First-principles data

r²SCAN predicts that the (10-11) surface of ScCo6Ge4Si2 [P6/mmm] (3.7 Å film) has a density of states within about 0.2 eV of the Fermi energy of 0.752 states/eV per atom.
r²SCAN gives the Ba2PtCuZn6(10-10) surface [R-3m, #166] (slab thickness = 7.6 Å) a density of states within about 0.2 eV of the Fermi energy of 0.520 states/eV per atom.
r²SCAN predicts that ZrPd2Al5 [I4/mmm, #139] has a density of states within about 0.2 eV of the Fermi energy of 0.188 states/eV per atom.
r²SCAN gives the Au7Ag6(10-11) surface [R-3m, #166] (slab thickness = 9.3 Å) (remark: doubtful: the k-mesh, or the interpolation on it, may be too coarse) a density of states within about 0.2 eV of the Fermi energy of 0.243 states/eV per atom.
PBEsol predicts that the (100) surface of Mg4Sn3 [Immm] (8.1 Å film) has a density of states within about 0.2 eV of the Fermi energy of 0.506 states/eV per atom.
HSE06 gives the AgZn2Ga(11-20) surface [R3m, #160] (slab thickness = 5.8 Å) a density of states within about 0.2 eV of the Fermi energy of 0.221 states/eV per atom.
LDA gives the NbMo(110) surface [Pm-3m, #221] (slab thickness = 13.6 Å) a density of states within about 0.2 eV of the Fermi energy of 0.823 states/eV per atom.
r²SCAN gives the Mg4ZnGa(110) surface [P4/mmm, #123] (slab thickness = 6.9 Å) (remark: doubtful) a density of states within about 0.2 eV of the Fermi energy of 0.443 states/eV per atom.
LDA gives the Y5Bi4S(110) surface [I4/m, #87] (slab thickness = 6.8 Å) a density of states within about 0.2 eV of the Fermi energy of 0.448 states/eV per atom.
PBEsol gives DyHg [Pm-3m, #221] a density of states within about 0.2 eV of the Fermi energy of 4.903 states/eV per atom, an average Fermi velocity of 0.890 10⁵ m/s, a spin polarization ratio near the Fermi energy of -87.02 % and a maximum local spin moment of 4.592 Bohr magnetons.
PBEsol predicts that the Y2Pt6Si(0001) surface [R-3m, #166] (slab thickness = 5.8 Å) has a density of states within about 0.2 eV of the Fermi energy of 0.564 states/eV per atom.
r2SCAN+D3(BJ) gives the RuIrCuAl(110) surface [P4mm, #99] (slab thickness = 6.1 Å) a density of states within about 0.2 eV of the Fermi energy of 0.928 states/eV per atom.
r2SCAN+rVV10 predicts that the Y2Ni2Se(10-11) surface [R-3m, #166] (slab thickness = 13.4 Å) has a density of states within about 0.2 eV of the Fermi energy of 0.604 states/eV per atom, a spin polarization ratio near the Fermi energy of -4.84 % and a maximum local spin moment of 0.397 Bohr magnetons.
WC predicts that the BaMnRhP2(100) surface [I-4m2, #119] (slab thickness = 7.8 Å) has a density of states within about 0.2 eV of the Fermi energy of 0.575 states/eV per atom, a spin polarization ratio near the Fermi energy of -38.91 % and a maximum local spin moment of 2.828 Bohr magnetons.
HSE12s predicts that the MgNi2In4(10-11) surface [R-3m, #166] (slab thickness = 7.4 Å) (remark: doubtful) has a density of states within about 0.2 eV of the Fermi energy of 0.426 states/eV per atom.
optPBE-vdW gives La3Bi2Te [Immm, #71] a density of states within about 0.2 eV of the Fermi energy of 0.422 states/eV per atom.
HSE06 gives the (010) surface of RbCo3O6 [C2/m] (16.8 Å film) a density of states within about 0.2 eV of the Fermi energy of 0.100 states/eV per atom, a spin polarization ratio near the Fermi energy of -100 % and a maximum local spin moment of 2.225 Bohr magnetons.
r2SCAN+D4 predicts that the ThAsS(101) surface [P4/nmm, #129] (slab thickness = 3.6 Å) has a density of states within about 0.2 eV of the Fermi energy of 0.827 states/eV per atom.
HSE06 predicts that the Hf5Ru4Zn(101) surface [P4/mmm, #123] (slab thickness = 12.6 Å) (remark: doubtful) has a density of states within about 0.2 eV of the Fermi energy of 0.306 states/eV per atom.
LDA predicts that the HfAu2Zn(110) surface [Fm-3m, #225] (slab thickness = 4.6 Å) (remark: doubtful) has a density of states within about 0.2 eV of the Fermi energy of 0.654 states/eV per atom.
r2SCAN+SOC predicts that the ScGeTe(100) surface [P4/nmm, #129] (slab thickness = 9.6 Å) (remark: doubtful) has a density of states within about 0.2 eV of the Fermi energy of 0.512 states/eV per atom.
HSE12s gives the ScRhPtIn(100) surface [I-4m2, #119] (slab thickness = 8.5 Å) a density of states within about 0.2 eV of the Fermi energy of 0.329 states/eV per atom.
HSE12s gives the La3NiCu3(100) surface [C2/m, #12] (slab thickness = 10.0 Å) a density of states within about 0.2 eV of the Fermi energy of 0.792 states/eV per atom.
r²SCAN predicts that the WSb2S(110) surface [C2/m, #12] (slab thickness = 6.3 Å) has a density of states within about 0.2 eV of the Fermi energy of 0.344 states/eV per atom.